First-principles data

According to r2SCAN+rVV10, monoclinic C14H12FNO2 (Pc, #7) has an electron effective mass of 40.00 electron masses.